Calculated properties

[PBE0-D3(BJ)/SMD//B3LYP-D4] the aqueous cleavage of the Si-O bond of SiH2(OH)-OSiH3 (a cluster model of hydrogen silsesquioxane) by OH⁻, 3 further explicit waters, etchant at 1 mol/L, associative path (remark: this method missed its lab check; the change with temperature is unreliable): common logarithm of the transition-state theory (TST) rate per bond per second in 1 molar etchant at 80 °C = 5.5
[r2SCAN] amorphous InGaZnO4, In atom (bonded to 6 O; 3.07 Å from the defect) at interstitial H (charge -1; as a hydroxyl; nearest metals Ga at 2.5 Å, In at 2.6 Å, Zn at 2.8 Å, Zn at 2.9 Å and In at 3.1 Å) (remark: such values missed their lab check, which had only other elements; a learned potential made the glass; it may ionize in a larger cell; metals trap two of the electrons, and in HSE06 such forms are almost never as stable as charge +1): ¹¹⁵In quadrupolar coupling constant C_Q = 109 MHz, EFG tensor asymmetry = 0.49
[r2SCAN+rVV10] initially bare Si(100), with buckled dimers (p(2×2)), after adsorbing 10.2 Br per nm², removal of one surface atom as SiBr4(g), 1.18 nm² cell (remark: not checked against measurements; a rebuilt layer, which a real surface needn't reach; an upper bound): ΔE_rem (minimum over sites found, any ligands supplied by the surface) = 1.42 eV
[r2SCAN+rVV10] initially clean amorphous HfO2 with 5.0 O atoms per nm² replaced by S, 1.20 nm² cell (remark: a rebuilt layer, which a real surface needn't reach; from a provisional projection; one patch of a glass that a learned potential made): mean ICOHP per S–Hf bond, added S with 3 Hf neighbours = -3.81 eV, ⟨ICOBI⟩(S–Hf), added S, CN_Hf = 3 = 0.65
[HSE06] hexagonal BaPt (space group P63/mmc), r2SCAN structure: ballistic conductance per unit area across the (0001) plane = 0.126 ×10¹⁵ S/m², ballistic conductance per unit area across the (10-10) plane = 0.140 ×10¹⁵ S/m², ballistic conductance per unit area across the (11-20) plane = 0.140 ×10¹⁵ S/m², ballistic conductance per unit area across the (10-11) plane = 0.144 ×10¹⁵ S/m²
[ωB97M-V//ωB97X-D3(BJ)] gas-phase dissociation of the loosely bound Fe(CO)4(PH3)⁻ complex into Fe(CO)4⁻ and PH3 (remark: not checked against measurements; the double hybrid and the other functionals disagree): dissociation energy D_0 = 0.13 eV
[HSE06 on r2SCAN+rVV10 geometries] layered hexagonal GaN alloyed with Sc (16.7% of the cation sublattice), flat layers imposed, clamped to the wurtzite phase's (0001) plane at +3% biaxial strain, one quasi-random Ga40Sc8N48 cell (remark: not checked against measurements): relative energy (wurtzite film = 0) = 311.8 meV per formula unit
[r2SCAN+rVV10] polar orthorhombic (Pca21) HfO2 with Zr on 50% of the cation sites, with the dopants filling adjacent cation planes in turn, normal to the polar phase's b axis, stress-free, Hf16Zr16O64 cell: crystal density = 8.273 g/cm^3, effective polar phonon wavenumber = 309 cm⁻¹
[PBE0-D3(BJ)//ωB97X-D3(BJ)] the gas-phase dissociative ionization e⁻ + Mo(NtBu)2Br → Mo(NtBu)2⁺ + Br + 2 e⁻ (remark: not checked against measurements): thermochemical onset at 0 K = 10.31 eV
[B3LYP-D4/C-PCM with 12 explicit outer waters] water-solvated [WO(C6H6O7)(OH)2] complex, octahedral, singlet, ligand bound by 1 alcohol O and 2 carboxyl O, protonated at carboxyl O ×2; ligand, in any protonation state: citrate: mean bond length from W to the ligand's alcohol O = 1.935 Å, mean coordination bond length ⟨W–O(carboxyl)⟩ = 2.231 Å, mean W–oxo bond distance = 1.718 Å, average W–O(hydroxide) bond length = 1.867 Å, number of H-bonds donated to outer-shell waters = 4, number of hydrogen bonds accepted from outer-sphere water molecules = 5
[r2SCAN-D4//PBE0-D3(BJ)] the gas-phase reaction ZnH(OiPr) → ZnH(OH) + propene (remark: not checked against measurements): ΔH_298K for the reaction = 60.7 kJ mol⁻¹
[a collision-limit estimate on r2SCAN-D4//PBE0-D3(BJ)] gas-phase reaction Si(nBu)(NMe2)3 → Si(NMe2)3 + nBu (remark: not checked against measurements): upper bound on log10(k∞/s⁻¹) at 200 °C = -15.4, upper bound on log10(k∞/s⁻¹) at 300 °C = -8.9, upper bound on log10(k∞/s⁻¹) at 400 °C = -4.4